WC run on Sr2SiF8 (C2/m) finished: mean electron mass = 0.56 m_e